Simulation summary

interstitial-site C at the 70° asymmetric boundary joining (10 -6 -4 1) and (8 -6 -2 -9) grain surfaces in Ru (hcp), site at rank 59 of 94 in descending stability according to a machine-learned interatomic potential, solute atoms per area 0.99 nm⁻²
functional: RPBE
remark: not checked against measurements
E_seg relative to the most stable site in bulk Ru (negative if bound): -0.06 eV